First-principles data

Task: estimate the ωB97X-D3(BJ) result for the gas-phase ligand exchange SiH2I2 + BH3 → SiH3I + BH2I.
Answer: new Si–H bond length in the first product 1.48 Å, MBO of the newly formed Si–H bond in product 1 0.95, Hirshfeld atomic charge of silicon in product 1 0.28 e, r_B–I (new bond in product 2) 2.10 Å, Mayer bond index for the B-I bond formed in the second product 1.36 and Hirshfeld charge on B in the second product 0.12 e

Task: estimate the ωB97X-D3(BJ) result for gaseous SiH2BrI⁻ (doublet, anion of: bromoiodosilane).
Answer: distance from central Si to ligand H 1.490 Å, distance between the silicon and bromine atoms 2.433 Å, distance between the silicon and iodine atoms 2.711 Å, angle between the Si–Br and Si–H bonds 97 deg, angle between the Si–Br and Si–I bonds 160 deg and H-Si-H bond angle 107 deg

Task: estimate the B3LYP-D4/C-PCM result for the fourth transition state in the aqueous oxidation of the Si-H bond of Si(OH)F2-H by peracetic acid (3 further explicit waters, etchant at 1 mol/L, multistep oxidation; at this point: H-O forms, Si-H breaks and O-O breaks).
Answer: Si–H distance to the leaving group 1.574 Å and absolute value of the imaginary frequency 755 cm⁻¹

Task: estimate the B3LYP-D4/C-PCM result for the second transition state in the aqueous cleavage of the Si-H bond of Si(OSiH3)2(SiH3)-H (a cluster model of silicon's native oxide) by OH⁻ (3 further explicit waters, etchant at 1 mol/L, associative path; at this point: Si-H breaks and 2 H transfers).
Answer: Si–H distance to the leaving group 2.696 Å and absolute value of the imaginary frequency 644 cm⁻¹

Q: What does ωB97X-D3(BJ) give for gaseous Si2H6⁺ (doublet, cation of: disilane)?
A: The distance from central Si to ligand H is 1.473 Å, the Si–Si separation is 2.682 Å, the H-Si-H angle (at the central atom) is 118 degrees and the H-Si-Si angle (at the central atom) is 98 degrees.

Task: estimate the B3LYP-D4/C-PCM result for the second transition state in the aqueous cleavage of the Si-H bond of Si(GeH3)(SiH3)2-H (a cluster model of SiGe) by water (3 further explicit waters, in pure water, associative path; at this point: Si-H breaks and 2 H transfers).
Answer: Si–H distance to the leaving group 1.772 Å and absolute value of the imaginary frequency 760 cm⁻¹

Task: estimate the PBE0-D3(BJ) result for gaseous SiH3(NHtBu).
Answer: central-atom-to-ligand Si-H distance 1.485 Å, central-atom-to-ligand Si-N distance 1.718 Å, intrinsic atomic orbital (IAO) charge of the central Si atom 0.78 e and central-atom Si charge from Bader charge analysis 2.83 e

Task: estimate the ωB97X-D3(BJ) result for gaseous SiH2(NH2)⁺ (singlet, cation of: amidodihydridosilicon).
Answer: distance from central Si to ligand H 1.464 Å, distance between the silicon and nitrogen atoms 1.637 Å, H-Si-H bond angle 124 deg and angle between the Si–H and Si–N bonds 118 deg

Q: What does B3LYP-D4/C-PCM give for the second transition state in the aqueous cleavage of the Si-H bond of Si(OH)F2-H by OH⁻ (3 further explicit waters, etchant at 1 mol/L, associative path; at this point: Si-H breaks)?
A: The Si–H distance to the leaving group is 2.451 Å and the absolute value of the imaginary frequency is 312 cm⁻¹.

Task: estimate the B3LYP-D4/C-PCM result for the second intermediate in the aqueous cleavage of the Si-H bond of SiH3-H by OH⁻ (3 further explicit waters, etchant at 1 mol/L, associative path; at this point: with the bond broken and a new group on the center).
Answer: Si–H distance to the leaving group 3.455 Å, new Si–O bond length 1.647 Å and ∠(new ligand–central atom–leaving group) 36 deg

Task: estimate the ωB97X-D3(BJ) result for gaseous SiH3(SH) (name: (sulfanyl)silane).
Answer: distance from central Si to ligand H 1.479 Å, distance between the silicon and sulfur atoms 2.133 Å, narrowest H–Si–H angle 109 deg, maximum bond angle θ(H-Si-H) 110 deg, narrowest H–Si–S angle 105 deg and ∠(H–Si–S)_max 111 deg

Q: What does B3LYP-D4/C-PCM give for the intermediate in the aqueous cleavage of the Si-H bond of Si(SiH3)3-H (a cluster model of silicon) by HF2⁻ (3 further explicit waters, etchant at 1 mol/L, associative path; at this point: adduct)?
A: The Si–H distance to the leaving group is 1.492 Å, the new Si–F bond length is 1.927 Å and the ∠(new ligand–central atom–leaving group) is 86 deg.

Q: What does ωB97X-D3(BJ) give for the gas-phase oxidative addition PtCl2(CO) + SiH4 → PtH(SiH3)Cl2(CO) (remark: a species has a lower, rearranged form; the bond is only partly broken in the product)?
A: The Si–H distance in the product (broken bond) is 1.91 Å, the Mayer bond order of the broken Si-H bond in the product is 0.30, the Pt–Si internuclear separation for the product's new bond is 2.38 Å, the Mayer bond order of the product's new platinum–silicon bond is 0.70, the Pt–H internuclear separation for the product's new bond is 1.59 Å and the Mayer bond order of the product's new platinum–hydrogen bond is 0.61.

Q: What does ωB97X-D3(BJ) give for gaseous SiH2(NSi2H6)⁻ (singlet, anion of: (disilylamido)dihydridosilicon)?
A: The distance from central Si to ligand H is 1.542 Å, the distance from central Si to ligand N is 1.875 Å, the H-Si-H angle (at the central atom) is 93 degrees and the H-Si-N angle (at the central atom) is 97 degrees.

Task: estimate the B3LYP-D4/C-PCM result for the first transition state in the aqueous cleavage of the Si-H bond of Si(SiH3)3-H (a cluster model of silicon) by H2F3⁻ (3 further explicit waters, etchant at 1 mol/L, associative path; at this point: Si-F forms and 3 H transfers).
Answer: Si–H distance to the leaving group 1.497 Å, absolute value of the imaginary frequency 597 cm⁻¹, Si-F distance (forming bond) 1.951 Å and angle of the bond being formed to the leaving-group bond 85 deg

Task: estimate the ωB97X-D3(BJ) result for the homogeneous gas reaction in which SiH2Cl2 and Al(CH3)3 swap ligands to yield SiHCl2CH3 and AlH(CH3)2.
Answer: Si–H bond distance (reacting bond, first reactant) 1.47 Å, Mayer bond index for the Si-H bond that reacts in the first reactant 0.94, q(Si) (Hirshfeld, reactant 1) 0.35 e, length of the reacting Al–C bond in the second reactant 1.96 Å, Mayer bond index for the Al-C bond that reacts in the second reactant 1.05 and Hirshfeld partial charge on the Al atom of the second reactant 0.59 e